PBEsol predicts that LaCu2AsP [Cmcm] has a density of states within about 0.4 eV of the Fermi level of 0.358 states/eV per atom.